Computed values

Q: What does DFT-PBE give for the (110) zinc-blende Si0.5Ge0.5 surface (H-terminated 9.9 Å slab)?
A: The centre-to-centre vertical distance between the film's highest and lowest atoms other than hydrogen is 7.868 Å and the minimum interatomic distance excluding H atoms is 2.410 Å.